DFT results

| Compound | Symmetry | Case | Functional | Remark | Result |
|---|---|---|---|---|---|
| diamond cubic Si | Fd-3m | Se on Si's site | hybrid DFT (HSE06) | a further charge may be stable | highest stable charge 2 e; lowest stable charge 0.00 e |
| monoclinic hafnia | P21/c | C substituting for O, charge -1, spin 1/2, on the O site with 4 Hf at a mean 2.20 Å, about C1 symmetry, nucleus: Hf with 6 O at 2.05 to 2.29 Å and 1 C at 2.18 Å, 2.18 Å from the atom with the most spin | r²SCAN on HSE06 geometries | this charge is never the stable one | net spin on the atom (in its Voronoi cell) 0.016 electrons |
| atomic N adsorbed on Si-terminated CoSi2(111) precovered with 16.1 Si per nm² | - | lateral cell area: 1.12 nm² | rev-vdW-DF2 | this method missed its lab check on clean surfaces; the surface itself rearranges | formation energy (against NH3(g) and H2(g)) 0.97 eV; change in adsorption energy from the clean surface (positive if weaker) -0.26 eV |
| dinickel silicide | Pnma | r²SCAN geometry, b < a < c setting | hybrid DFT (HSE06) | - | ballistic conductance per area (across the (111) plane) 0.636 ×10¹⁵ S/m² |
| N vacancy with added 2 F near the interface of Al2O3 on GaN(0001) | - | 1.5 Å from the Al2O3/Ga-face GaN(0001) interface (interface 1), on the GaN side | HISS | one site in one model; the defect moves or rebonds away from this site; includes a wider rearrangement of the stack; not checked against measurements | passivation reaction energy (negative if exothermic) exchanging atoms with F2 molecules (Fermi level at mid-gap of GaN) -7.31 eV; passivation reaction energy (negative if exothermic) from 2 HF, releasing H2 (Fermi level at mid-gap of GaN) -1.23 eV |
| W (110), bare | - | reaction Mo(CO)6 → Mo(CO)5* + CO* at a full inhibitor layer of hexanethiol (bound by HexSH → C6H13S* + ½ H2; 6.1 per nm²), less one molecule per cell,, slab cell with a surface area of 1.48 nm² | optB88-vdW//r²SCAN+rVV10 | not checked against measurements; a lower path may exist; the reference layer relaxed to a lower form; the top may be a constrained point on the way into the layer | transition-state energy (relative to the separated reactants) 2.80 eV; shift of the transition-state energy by the inhibitor (inhibited less uninhibited surface, each at its best site) 7.30 eV |
| interstitial O in a stack of amorphous SiO2 between W(110) electrodes with 1.8 more O per nm² | - | 3.6 Å inside the electrode from interface 1, 8.8×10¹³ per cm² | DFT (r2SCAN) | one site in one model | length of the O atom's shortest bond, to W 1.96 Å; Bader charge of the O atom -1.31 e |
| gas-phase reaction Ga(NMe2)2(OiPr) → Ga(NMe2)(OiPr) + NMe2 | - | - | a collision-limit estimate on r²SCAN-D4//PBE0-D3(BJ) | not checked against measurements | log10 of an upper bound on the high-pressure rate constant in s⁻¹ (200 °C) -9.9; log10 of an upper bound on the high-pressure rate constant in s⁻¹ (300 °C) -4.7; log10 of an upper bound on the high-pressure rate constant in s⁻¹ (400 °C) -1.1 |
| otherwise clean Si(001)-2×1 | - | reaction SiH2Cl* → SiHCl* + H* (decomposition of an adsorbed fragment; the group's H moves to a surface Si atom that is three or more bonds from its site, and its Si atom bonds to a surface Si atom that is two bonds from its site) at the two atoms of one dimer (Ge-SiH2Cl and Ge-Cl), 2.36 nm² cell | HSE06-D3(BJ)//r²SCAN+rVV10 | r2SCAN+rVV10 missed its lab check on barriers; a lower path may exist; other bonds change too | activation barrier 1.58 eV; reverse barrier 2.44 eV |
| gas-phase dissociative ionization e⁻ + AlMe(NH2) → Al(NH2) + CH3⁺ + 2 e⁻ | - | - | CCSD(T)//ωB97X-D3(BJ) | not checked against measurements | thermochemical threshold energy at 0 K 11.43 eV |
| fluorosilicate glass (SiOF) with 7% F (modelled as Si36F8O68) | - | reaction Si-O + NH3 → Si-NH2 + H-O of one molecule with one Si-O bond, mean over 3 typical bonds | r²SCAN+rVV10 | barely checked against measurements; the glass is a bond-switching model; probably about 0.2 eV too low, to judge by coupled cluster on molecules; at some sites it includes the molecule's move from another atom, where it may react more easily | activation barrier (from the molecule's lowest state beside the bond) 1.86 eV |
| a-Al2O3 (OH coverage 7.2 nm⁻²) after Ru(dmbd)(CO)3(g) → Ru(dmbd)(CO)2(ads) + CO(g) | - | reaction Ru(dmbd)(CO)2* + H2 → RuH(CO)2(dmbd·H)*, slab cell with a surface area of 1.11 nm² | HSE06-D3(BJ)//r²SCAN+rVV10 | not checked against measurements; a higher saddle may lie on the way; an unconfirmed saddle; one patch of a glass that a learned potential made; the slab has a lower form | activation barrier (from the adsorbed state) 0.95 eV; transition-state energy (relative to the separated reactants) 0.83 eV |
| amorphous In2O3 | - | O atom (bonded to 3 In; 2.60 Å from the defect) at interstitial H (charge -1; as H on metal; nearest metals In at 1.9 Å, In at 2.0 Å, In at 2.9 Å, In at 3.1 Å and In at 3.1 Å) | DFT (r2SCAN) | not checked against measurements; a learned potential made the glass; usually not the lowest form at this charge; without the cell's charged background, about 0.2 eV higher per unit of positive charge; with the core hole its sign may differ | initial-state O 1s binding-energy shift (relative to its element's mean in the defect-free film) -0.32 eV; initial-state O 1s binding-energy shift (relative to the same atom without the defect) -0.26 eV |
| a-InGaZnO (In:Ga:Zn = 3:1:2) | - | O atom (neighbours Ga at 1.87 Å (which has 4 O), In at 2.15 Å (5 O), In at 2.17 Å (5 O); 2.83 Å from the defect) at an O vacancy holding one H (charge +1; as H on metal; the missing O was bonded to 1 In, 1 Ga and 2 Zn; nearest metals Zn at 2.0 Å, Zn at 2.0 Å, In at 2.5 Å, Ga at 2.9 Å and Ga at 3.2 Å) | LAK on r²SCAN geometries | such values missed their lab check; a learned potential made the glass | quadrupole coupling C_Q of ¹⁷O 3.81 MHz; field-gradient asymmetry η 0.43 |
| amorphous In-Zn oxide (In:Zn = 1:5) | - | Zn atom (with a share of the trapped electrons; neighbours O at 1.98, 1.99 and 2.00 Å; nearest metal In at 2.60 Å; 2.25 Å from the defect) at interstitial H (charge -1; as a hydroxyl; nearest metals Zn at 2.3 Å, Zn at 2.3 Å, Zn at 2.6 Å, Zn at 2.7 Å and Zn at 2.9 Å) | LAK on r²SCAN geometries | such values missed their lab check; a learned potential made the glass; it may ionize in a larger cell; metals trap two of the electrons, and in HSE06 such forms are almost never as stable as charge +1 | quadrupole coupling C_Q of ⁶⁷Zn -7.8 MHz; field-gradient asymmetry η 0.66 |
| disilicon dinitride oxide | Cmc21 | Al at an interstitial site | G0W0@r²SCAN + r²SCAN relaxation energies | a lower state may be missing; the guest may have taken a host atom's site; the host's gap may be too narrow; the carriers probably lie mostly on the host's atoms; not converged with the cell's size; not checked against measurements | transition level above valence band (+1/0) 4.42 eV; transition level above valence band (0/-1) 5.08 eV; transition level above valence band (-1/-2) 6.08 eV |
| reaction (Cp)* → cyclo[CCHCHCHCH]* + H* on Si-terminated C49-TiSi2(021) (axes a < c < b) | - | - | harmonic transition-state theory on optB88-vdW//rev-vdW-DF2 | the same calculation in rev-vdW-DF2 missed its lab check on barriers | log10 of the forward rate constant in s⁻¹ (200 °C) 5.3; log10 of the forward rate constant in s⁻¹ (300 °C) 6.7; log10 of the forward rate constant in s⁻¹ (400 °C) 7.7; log10 of the backward rate constant in s⁻¹ (300 °C, per site at unit coverages) 4.9 |
| polar orthorhombic (Pca21) Hf0.25Zr0.75O2 with Gd on 12.5% of the cation sites and compensating vacancies on 3.12% of the O sites | - | stress-free, one quasi-random Zr21Hf7Gd4O62 cell | r²SCAN+rVV10 | the polar phase is strongly distorted; a more distorted form of the stress-free polar phase is lower; linear only in small fields | mean static permittivity (at fixed strain) 29.3; static permittivity along the long axis a (at fixed strain) 22.6; static permittivity along b (at fixed strain) 31.3; static permittivity along the polar axis c (at fixed strain) 34.0 |
| amorphous InGaZnO4 | - | O atom (bonded to 1 In, 1 Ga and 2 Zn at 1.86 to 2.25 Å), quenched structure 1, no defects | DFT (r2SCAN) | such values missed their lab check; a learned potential made the glass | quadrupole coupling C_Q of ¹⁷O 2.65 MHz; field-gradient asymmetry η 0.25 |
| α-cristobalite SiO2(101) with 4.9 single silanols per nm² | - | F atom (bonded to Si; accepting an H bond from O; one of 2 alike) of intact adsorbed SiF2, coverage 0.61 per nm² | PBEsol ΔSCF on r²SCAN+rVV10 geometries | not checked against measurements; at best metastable, as a reacted form is lower | core-level F 1s binding-energy shift (relative to F bonded to Si in gaseous SiF2) -1.50 eV |
| gas-phase reaction InMe2(SiCl3) → InMe2 + SiCl3 | - | - | ωB97M(2)//PBE0-D3(BJ) | not checked against measurements | bond dissociation enthalpy at 298 K 276.7 kJ/mol |
| gas-phase reaction ReCp(CO)2(PF3) → ReCp(CO)(PF3) + CO | - | - | a collision-limit estimate on ωB97M(2)//PBE0-D3(BJ) | not checked against measurements | log10 of an upper bound on the high-pressure rate constant in s⁻¹ (200 °C) -14.6; log10 of an upper bound on the high-pressure rate constant in s⁻¹ (300 °C) -8.9; log10 of an upper bound on the high-pressure rate constant in s⁻¹ (400 °C) -4.9 |
| gaseous CuHF | - | name: fluorohydridocopper | ωB97M-V without VV10//ωB97X-D3(BJ) | - | dipole moment 2.29 D |
| reaction Ta(N(CH3)2)3(NH)* → Ta(N(CH3)2)2(NH)* + N(CH3)2* on N-terminated ε-TaN(10-11) | - | - | optB88-vdW//rev-vdW-DF2 | the same calculation in rev-vdW-DF2 missed its lab check; no saddle was found on the path | energy of the proposed path's top above the adsorbed reactant 0.41 eV |